Calculated properties

Compound & Space group & Case & experiment & Theory & Remark & Result \\
\hline
Sr2CuO3 & Immm & Rh substituting for Sr, 1 in 10 & - & HSE06 & doubtful: the cell isn't fully relaxed & density of states within about 0.4 eV of the Fermi level 0.000 states/eV per atom; net spin moment of the cell 0.000 μB; largest spin moment on one atom 0.706 μB \\
BaVS2O8 & R-3 & neutral O vacancy (3-fold site), 36-atom cell, from the pure elements & - & r²SCAN+D3(BJ) & - & formation energy 3.2 eV \\
tetragonal PtS & P42/m, #84 & substitutional Ni impurity at the Pt site (site 3 of 3), site fraction 1/16 & undoped PtS (P42/mmc): band gap = 0.64 eV (thermal gap) & HSE06 & - & calculated widest gap near the Fermi level 1.121 eV; calculated gap between filled and empty levels 1.121 eV \\
rhombohedral BaIrGa2 & R-3m, #166 & (11-20) facet, 8.6 Å slab & - & LDA & - & work function 3.4 eV \\
orthorhombic TiGeO4 & Pmc21, #26 & substitutional Se impurity at the O site (next to 2 Ge and 1 Ti), site fraction 1/16 & - & LDA & doubtful: it includes the strain energy of another functional's geometry & substitution energy 3.8 eV \\
orthorhombic NbRu4CuAl4 & Amm2, #38 & (010) facet, 4.2 Å slab & - & HSE06 & - & calculated band gap 0.0 eV \\
trigonal Hf3S4Te2 & P3m1, #156 & substitutional Ta impurity at the Hf site (site 2 of 3), site fraction 1/12 & - & rVV10 & - & substitution energy 2.3 eV \\
ScZr2N3 & - & film with its surfaces parallel to the (10-10) planes, ~11 Å thick ({211} of the parent cubic lattice), outermost N replaced by O & - & HSE06 & - & density of states within about 0.2 eV of the Fermi level 0.278 states/eV per atom \\
rhombohedral Th2Fe17H3 & R-3m, #166 & substitutional Ta impurity at the Th site, site fraction 1/4 & - & PBEsol & doubtful & substitution energy 1.3 eV \\
K2CaBr4 & - & (100) film, about 12 Å thick (on the ordered crystal's own axes), with Cl for the outermost Br & - & HISS+SOC & - & calculated smallest direct gap 5.788 eV \\
Sr2MgSO6 & Fm-3m & Cu substituting for Mg, 1 in 4 & - & r2SCAN & - & largest spin moment on one atom 0.575 μB \\
orthorhombic La2ScTaO7 & Imma, #74 & substitutional Sn impurity at the Sc site, site fraction 1/4 & - & r²SCAN+rVV10 & - & substitution energy 6.8 eV \\
CaFeNiAs2 & - & (100) film, about 8 Å thick, with Sb for the outermost As & - & PBEsol & - & net magnetic moment 0.4 μB/atom \\
PrCd2 & - & film with its surfaces parallel to the (10-10) planes, ≈9-Å-thick layer & - & PBEsol & - & work function 4.2 eV \\
AlSi6CGe6 & P1 & close pair & - & r2SCAN & - & lattice constant a 8.487 Å; lattice constant b 8.529 Å; lattice constant c 8.606 Å; shortest distance between the two Al atoms 3.446 Å \\
hcp Ni & P63/mmc & Pt substituting for Ni, 1 in 36 & - & PET-OMat-S (machine-learned potential) & - & substitution energy -0.1 eV \\
rhombohedral AgInSe2 & R3m, #160 & (11-20) facet, 8.6 Å slab & - & PBEsol & - & surface energy 0.2 J/m2 \\
La8CuSn2 & P-1 & Pb substituting for Sn, 1 in 6 & - & BEEF-vdW & - & density of states within about 0.4 eV of the Fermi level 1.272 states/eV per atom \\
tetragonal InGaAl2N4 & I-42m, #121 & substitutional Mg impurity at the Al site, site fraction 1/8 & - & PBEsol & doubtful & net spin moment of the cell 0.261 μB; largest spin moment on one atom 0.036 μB \\
monoclinic HfZr4SSe9 & Cm, #8 & - & - & rev-vdW-DF2 & - & calculated band gap 0.2 eV \\
tetragonal Mg2MnIr5B2 & P4/mbm, #127 & neutral B on the Mn site, calculated in a cell of 40 atoms & - & PBEsol & not the ground state & mean outward shift of the defect site's first shell of neighbours -0.085 Å; largest shift of a host atom 0.101 Å \\
monoclinic CuZrBr6 & C2, #5 & - & - & r²SCAN+D3(BJ)-ATM & - & calculated widest gap near the Fermi level 2.010 eV; calculated gap between filled and empty levels 0.688 eV \\
orthorhombic Pd2P & Cmc21, #36 & - & - & PBEsol & - & lattice constant a 3.232 Å; lattice constant b 16.61 Å; lattice constant c 6.347 Å \\
EuZnSbF & - & (100) film, about 8 Å thick, with Bi for the outermost Sb & - & r2SCAN & - & largest spin moment on one atom 6.577 μB \\
hexagonal ScAl2 & P6/mmm, #191 & (11-20) facet, 6.7 Å slab & - & PBEsol & - & surface energy 1.4 J/m2 \\
monoclinic La6Co2N & C2/m, #12 & (110) facet, 7.5 Å slab & - & r²SCAN+rVV10+SOC & - & density of states within about 0.2 eV of the Fermi level 0.977 states/eV per atom \\
monoclinic Mg2YCu9 & C2/m, #12 & neutral Cu on the Mg site, 36-site supercell, all Δμ = 0 relative to the elemental phases & - & PET-MAD-S 1.6 (machine-learned potential) & - & formation energy 0.9 eV \\
Ti2TaNb8 & C2/m & (001) surface, 12.3 Å film & - & HISS & - & calculated band gap 0.0 eV \\
PoGa2Se4 & I4/m & (100) surface, 7.5 Å film & - & HSE06 & - & electron affinity 4.0 eV \\
cubic RhNiCuGa & F-43m, #216 & (110) facet, 6.1 Å slab & - & r2SCAN & - & mean distance to the nearest neighbour 2.471 Å; distance between the film's outermost nuclei 4.271 Å; shortest distance between two atoms 2.417 Å \\
cubic MgZrPdCu & F-43m, #216 & (110) facet, 6.8 Å slab & - & EAM (force field) & - & surface energy 1.4 J/m2 \\
W3B2 & P4/mbm & - & - & rev-vdW-DF2 & - & density of states within about 0.4 eV of the Fermi level 0.443 states/eV per atom \\